Calculated properties

Compound; Space group; Method; Calculated density [g/cm3]; Energy relative to competing phases [meV atom⁻¹]; Cohesive energy (E_coh) [eV per atom]; Electronic density of states at the Fermi level N(E_F) [per eV per atom]
ZrSn₂; Fddd, no. 70; DFT-r2SCAN; 7.97; -46; 4.47; 0.34